Calculated properties

As4CdZn [P21/c] | r2SCAN | E_form -0.2 eV atom⁻¹
Pt6SnTi [I4/mmm] | r2SCAN | E_form -0.6 eV atom⁻¹